CuAl2-type In2Cu; DFT-PBEsol; electronic DOS in a window of about ±0.2 eV centered on the Fermi energy 0.367 states/eV per atom
CuInSiS4 (I-4, No. 82), ε_biax = +1% in the (001) plane; DFT-r2SCAN; calculated E_gap 1.8 eV
Zr2BTe (P6_3/mmc, No. 194); DFT-r2SCAN; V/N 19 A^3/atom
TiRuCoGa (F-43m, No. 216); DFT-HSE06; longitudinal acoustic velocity (polycrystalline average) 6.770 km s⁻¹; transverse sound velocity vt of the polycrystalline aggregate 3.919 km s⁻¹; Debye temperature from elastic constants 552.5 K
BaSi6N8O (Imm2, No. 44), ε_biax = -2.4% in the (001) plane; r²SCAN+rVV10+SOC; calculated E_gap 4.8 eV
InGaBP3 (P3m1), +0.5% biaxial strain in the (0001) plane; DFT-PBEsol; total energy per atom referenced to zero strain 0.401 meV atom⁻¹; average of the two in-plane principal stresses (tension taken as positive) 0.846 GPa
Pb3Hg2SSe4 (R3m, No. 160); DFT-PBEsol; electron effective mass 0.12 m₀
2H-CuAlO2 (P63/mmc), -3.6% biaxial strain in the (11-20) plane, other dimensions held; DFT-r2SCAN; total energy per atom referenced to zero strain 48.88 meV atom⁻¹; average of the two in-plane principal stresses (tension taken as positive) -24.00 GPa
Ca4ZnO5 (I4); rigid-ion Morse (force field); lowest zone-center optical phonon frequency (negative if imaginary) 108.1 1/cm
ordered Sc2Se1.5S0.5Te (C2, No. 5); PET-MAD-S 1.6 (machine-learned potential); lowest zone-center optical phonon frequency (negative if imaginary) 25.69 1/cm
Rb2NaTa3O9 (P-3m1, No. 164), in the unit cell of K2NaTa3O9; r²SCAN+D3(BJ)-ATM; lowest zone-center optical phonon frequency (negative if imaginary) 23.37 1/cm; direction-averaged optical dielectric constant 4.952; mean long-wavelength refractive index 2.225; birefringence Δn (ne − no) -0.003
Sn3PtS3Se5 (P3m1, No. 156); rev-vdW-DF2; calculated E_gap 0.2 eV